| Compound | Space group | System | Functional | Remark | Calculated band gap [eV] |
|---|---|---|---|---|---|
| Hg4Cd2STe5 | No. 156 | +1.5% uniaxial strain along [1-100] | SOGGA | - | 0.00 |
| B2NP | P-4m2 | +1.6% biaxial strain in the (001) plane | rev-vdW-DF2 | - | 0.51 |
| Cu2MnZrSe4 | Amm2 | on the lattice of Cu2MnZrS4 | hybrid DFT (HSE06) | doubtful | 2.07 |
| Ga5InN5Sb | No. 156 | - | HISS | - | 0.00 |